{"compound": "the aqueous cleavage of the Ta-O bond of TaO(OH)2-OTaO(OH)2 (a cluster model of Ta2O5) by Cl⁻", "system": "3 further explicit waters, etchant at 1 mol/L, a path on which the metal first binds the new group", "method": "PBE0-D3(BJ)/SMD//B3LYP-D4", "remark": "this method missed its lab check; the metal has fewer neighbors than in many solids, so may react far more easily than its film; the metal may hold too few waters; ωB97M-V's barriers on metals are below measured ones; forms with a further bridge, which can be much lower, were left out", "maximum Gibbs energy rise from the reactants or any on- or off-path minimum to a later transition state at 25 °C [kJ mol⁻¹]": 56.7, "base-10 logarithm of the per-bond Eyring rate in s⁻¹ at 25 °C and an etchant concentration of 1 mol L⁻¹": 2.9}
{"compound": "bare W(110) slab", "system": "surface W atom (bonded to 10 W, and to 2 C of the adsorbate; 0.1 Å above the adsorbate-free surface's top heavy atom; one of 3 alike) beside the adsorbed product of the step aniline → NHPh* + H* (aniline dissociates at a bond to H), coverage 0.88 per nm²", "method": "r2SCAN ΔSCF on r2SCAN+rVV10 geometries", "remark": "its lab check passed, but had no case like this; the product may have lower forms", "W 4f7/2 BE (vs. EF, one-point calibration to experiment) [eV]": 31.17, "W 4f7/2 binding energy shift relative to the substrate peak [eV]": -0.22, "initial-state contribution to the W 4f7/2 core-level shift relative to the substrate peak [eV]": -0.11, "W 4f7/2 core-level shift from the substrate line (final-state part only) [eV]": -0.11}
{"compound": "glassy InGaZnO₄", "system": "Ga atom (with a share of the trapped electrons; neighbours O at 1.85, 1.88 and 1.94 Å; nearest metal In at 2.69 Å; 3.0 Å from the defect) at interstitial H (charge -1; as a hydroxyl; nearest metals Ga at 2.4 Å, Zn at 2.7 Å, In at 2.7 Å, Ga at 2.9 Å and Ga at 3.0 Å)", "method": "LAK on r2SCAN geometries", "remark": "such values missed their lab check; a learned potential made the glass; metals trap two of the electrons, and in HSE06 such forms are almost never as stable as charge +1; includes a lasting rearrangement of the glass", "⁷¹Ga quadrupolar coupling constant C_Q [MHz]": 20.2, "quadrupole asymmetry parameter η": 0.44}
{"compound": "amorphous In-Ga-Zn oxide (In:Ga:Zn = 3:1:1)", "system": "In atom (bonded to 5 O; 3.46 Å from the defect) at an O vacancy holding two H (charge 0; as two H on metals; the missing O was bonded to 3 In; nearest metals In at 2.0 Å, In at 2.2 Å, In at 2.5 Å, Zn at 2.6 Å and In at 3.6 Å)", "method": "HSE06 on r2SCAN geometries", "remark": "such values missed their lab check, which had only other elements; a learned potential made the glass", "C_Q(¹¹⁵In) [MHz]": -331}
{"compound": "WBr₃⁺ + O + 2e⁻ channel in electron ionization of gaseous WOBr₃", "method": "r2SCAN-D4//ωB97X-D3(BJ)", "remark": "not checked against measurements; a ground state's spin is unsure", "reaction threshold energy from thermochemistry at 0 K [eV]": 15.08}
{"compound": "In-Ga-Zn oxide (amorphous, 4:2:3 metal atomic ratio)", "system": "Zn atom (bonded to 3 O and 1 H; to 4 O without the defect; 1.71 Å from the defect) at an O vacancy holding one H (charge +1; as H on metal; the missing O was bonded to 1 In, 1 Ga and 2 Zn; nearest metals Zn at 1.8 Å, Zn at 2.1 Å, In at 2.5 Å, Ga at 2.9 Å and Zn at 3.4 Å)", "method": "HSE06 on r2SCAN geometries", "remark": "such values missed their lab check; a learned potential made the glass", "⁶⁷Zn quadrupole coupling constant (C_Q) [MHz]": 28.9}
{"compound": "bixbyite In₂O₃", "system": "vacancy-assisted diffusion of substitutional chlorine on oxygen sites, path: the lowest for long-range travel, charge +3", "method": "r2SCAN", "remark": "a rival form or path lies close; not checked against measurements", "diffusion barrier at -1.5% volume change under isotropic (hydrostatic) strain [eV]": 2.190, "diffusion barrier at +1.5% volume change under isotropic (hydrostatic) strain [eV]": 2.001, "lowest migration barrier over all orientations under -2% biaxial strain in the (001) plane [eV]": 2.333, "lowest migration barrier over all orientations under +2% biaxial strain in the (001) plane [eV]": 1.980, "migration energy at -1% strain under uniaxial stress along [110], most favorable orientation [eV]": 2.091, "migration energy at +1% strain under uniaxial stress along [110], most favorable orientation [eV]": 2.004}
{"compound": "wet-chemical oxidation of the Ge-H bond in GeH(GeH₃)₂-H (cluster model for Ge) with an aqueous H₂SO₅ solution", "system": "3 further explicit waters, etchant at 1 mol/L, its parts already together, one-step oxidation", "method": "ωB97M-V/C-PCM//B3LYP-D4", "remark": "this method missed its lab check", "free energy of the pre-reaction complex with respect to the isolated reactants at 25 °C [kJ mol⁻¹]": 38.0, "Gibbs free energy of the product complex relative to the separated reactants at 25 °C [kJ mol⁻¹]": -359.9}
{"compound": "elementary step N₂H₄* → NH₂NH* + H* on CH₂CHCH₂-covered Rh(111) with 3.0 preadsorbed CH₂CHCH₂ per nm²", "system": "1.01 nm² cell", "method": "r2SCAN+rVV10//rev-vdW-DF2", "remark": "not checked against measurements; the slab's lower magnetic state isn't used", "reaction energy relative to isolated adsorbed species, without coadsorbate interactions [eV]": -0.59}
{"compound": "the gas-phase dissociative electron attachment e⁻ + InMe2(NMe2) → InMe(NMe2) + CH3⁻", "method": "CCSD(T)//ωB97X-D3(BJ)", "remark": "not checked against measurements", "reaction threshold energy from thermochemistry at 0 K [eV]": 2.69}
{"compound": "zinc-blende AlAs", "system": "boron interstitial defect, charge +1", "method": "PBEsol (partly with r2SCAN force constants) + T-matrix", "remark": "not checked against measurements; the defect's scattering is probably a little low; a weak resonance can come from the cell's size; from a small supercell, whose images affect the defect strongly; rough, as a distortion around the defect is nearly unstable; rough, as it relaxed to another structure than r2SCAN's; that move may be an artifact of one k-point", "resonance frequency for phonon scattering [THz]": 1.1}
{"compound": "4H-SiC", "space_group": "P63mc", "system": "interstitial Mo, net spin 1 μB at charge +1 and 0 μB at charge 0", "method": "r2SCAN", "mass-weighted structural difference ΔQ = (Σ mi ΔR_i²)^½ between charge states +1 and 0 [amu^½ Å]": 1.10, "maximum atomic displacement between charge states +1 and 0 [Å]": 0.08}
{"compound": "amorphous oxide of Ga and Zn in the atomic ratio 1:1", "system": "Zn atom (with a share of the trapped electrons; neighbours O at 1.98, 1.98 and 2.29 Å; nearest metal Zn at 2.51 Å; 2.93 Å from the defect) at interstitial H (charge -1; as a hydroxyl; nearest metals Ga at 2.3 Å, Zn at 2.5 Å, Zn at 2.8 Å, Zn at 2.9 Å and Zn at 3.0 Å)", "method": "LAK ΔSCF on r2SCAN geometries", "remark": "not checked against measurements; a learned potential made the glass; metals trap two of the electrons, and in HSE06 such forms are almost never as stable as charge +1; includes a lasting rearrangement of the glass; without the cell's charged background, about 0.2 eV higher per unit of positive charge", "ΔEB(Zn 2p) with respect to the pristine-film Zn average [eV]": 0.05}
{"compound": "an O vacancy with added 2 F near the interface of HfO2/SiO2 on Si0.75Ge0.25(001) strained to Si", "system": "0.1 Å into the amorphous SiO2 from interface 1, the upper (001) face of Si0.75Ge0.25 against SiO2", "method": "r2SCAN", "remark": "one site in one model; not checked against measurements", "total detachment energy of 2 F to free atoms at unchanged charge state 0 [eV]": 9.78, "binding energy (positive if bound) relative to 2 free F atoms (Fermi level at the VBM of Si0.75Ge0.25) [eV]": 9.78, "binding energy (positive if bound) relative to 2 free F atoms (Fermi level at mid-gap of Si0.75Ge0.25) [eV]": 9.78, "binding energy (positive if bound) relative to 2 free F atoms (Fermi level at the CBM of Si0.75Ge0.25) [eV]": 9.78}
{"compound": "hydroxylated monoclinic HfO₂(1̄11) with 2.3 terminal OH, 2.3 bridging OH and 2.3 H₂O per nm²", "system": "etch step HCl(g) → Cl (on 1 Hf) + H (on 1 O) (HCl splitting its H-Cl bond, starting over Hf and O), 1.31 nm² cell", "method": "r2SCAN+rVV10", "remark": "not checked against measurements; no saddle was found", "activation energy from the initial state [eV]": 0.00}
{"compound": "Ir(111) with one fcc-bound O atom per four top-layer Ir atoms (2×2 periodicity)", "system": "C atom (bonded to 3 F and C; one of 2 alike) of intact adsorbed hexafluoroacetylacetone (enol), coverage 0.98 per nm²", "method": "PBEsol ΔSCF on r2SCAN+rVV10 geometries", "remark": "its lab check passed, but had no case like this; a bond of the surface opens", "C 1s BE (vs. EF, one-point calibration to experiment) [eV]": 291.34}
{"compound": "gas-phase reaction CoCp2 + HF → CoCpF + CpH", "method": "ωB97M-V//PBE0-D3(BJ) in PySCF", "remark": "not checked against measurements; unsure, as CCSD(T) disagrees; a ground state's spin is unsure; the products need a change of spin; the barrier from the reactants' complex may be much higher", "Δ‡H (one step, 298 K, from separated reactants) [kJ mol⁻¹]": 83.6}
{"compound": "the gas-phase dissociative ionization e⁻ + InCl2(NSi2H6) → InCl(NSi2H6) + Cl⁺ + 2 e⁻", "method": "PBE0-D3(BJ)//ωB97X-D3(BJ)", "remark": "not checked against measurements", "reaction threshold energy from thermochemistry at 0 K [eV]": 16.70}
{"compound": "the reaction SiF3* → SiF2* + F* on Si-terminated Mo3Si(110)", "method": "harmonic transition-state theory on optB88-vdW//rev-vdW-DF2", "remark": "the same calculation in rev-vdW-DF2 missed its lab check on barriers", "200 °C forward rate constant, log10(k/s⁻¹)": 7.6, "300 °C forward rate constant, log10(k/s⁻¹)": 8.4, "400 °C forward rate constant, log10(k/s⁻¹)": 9.1, "common logarithm of the rate constant of the back reaction in s⁻¹ per site, at 300 °C and unit coverages": 11.6}
{"compound": "Nb-substituted 2H-WSe₂ (P63/mmc, 4.17% of W replaced, N_Nb = 6.7×10²⁰ cm⁻³)", "system": "bulk layered crystal, periodic array of neutral dopants, at the undoped r2SCAN+rVV10 lattice, no spin-orbit coupling", "method": "LAK on r2SCAN+rVV10 geometries", "remark": "not checked against measurements", "energy of the conduction valley at 0.25 of the way from K to H relative to the band edge (undoped host) [eV]": 0.262, "change on doping in the energy of the conduction valley at 0.25 of the way from K to H relative to the band edge [eV]": 0.024, "depth of the valence valley at K below the valence band edge (undoped host) [eV]": 0.222, "change on doping in the depth of the valence valley at K below the valence band edge [eV]": -0.033}
{"compound": "HfCp(NMe2)3 adsorbed on Si0.5Ge0.5(100)-(2×1), with one H on each dimer atom", "system": "coverage 0.82 per nm², intact", "method": "rev-vdW-DF2//r2SCAN+rVV10", "remark": "not checked against measurements; one random arrangement of the alloy", "adsorbate binding energy Eb (more negative = stronger binding) [eV]": -0.62}
{"compound": "α-Al₂O₃", "space_group": "R3̄c", "system": "antimony dopant on an aluminum site, charge -3, spin 1/2, about C1 symmetry, nucleus: O with 3 Al at 1.77 to 1.92 Å and 1 Sb at 2.12 Å, 2.12 Å from the atom with the most spin", "method": "r2SCAN on HSE06 geometries", "remark": "this charge is never the stable one", "oxygen-17 quadrupole coupling constant (QCC) [MHz]": -2.05, "atomic spin population (Voronoi partitioning) [electrons]": 0.050}
{"compound": "β-Si3N4(0001) with 6.0 NH2 and 6.0 NH per nm²", "system": "Ti atom (in C4H14N3Ti; bonded to 3 N, and to N of the surface) of the adsorbed product of the step N-Ti(NMe2)3* + NH3 → N-Ti(NH2)(NMe2)2* + HNMe2 (earlier: Ti(NMe2)4 binds at N-H and loses NMe2 as HNMe2), coverage 0.67 per nm²", "method": "PBEsol ΔSCF on r2SCAN+rVV10 geometries", "remark": "not checked against measurements; the product may have lower forms; less sure, as electrons probably drifted into a level that the hole pulls down; less sure for a transition metal in a compound", "core-level Ti 2p3/2 binding-energy shift (relative to Ti bonded to 4 N in gaseous Ti(NMe2)4) [eV]": -0.59}
{"compound": "*SiBrI → *SiBr + *I on t-WSi₂(112) (tetragonal phase, Si-terminated)", "method": "RPBE//rev-vdW-DF2", "remark": "not checked against measurements", "reaction energy relative to isolated adsorbed species, without coadsorbate interactions [eV]": -0.44}